When rhombohedral Ag<sub>4</sub>Rb<sub>3</sub>Cl<sub>9</sub> (space group No. 166) is calculated with r2SCAN+rVV10, the shear modulus is 9.1 GPa, the Young's modulus is 24.9 GPa, the Poisson ratio is 0.38, the density is 3.99 g/cm³, the hydrostatic bulk modulus is 33.3 GPa and the universal anisotropy index is 0.95.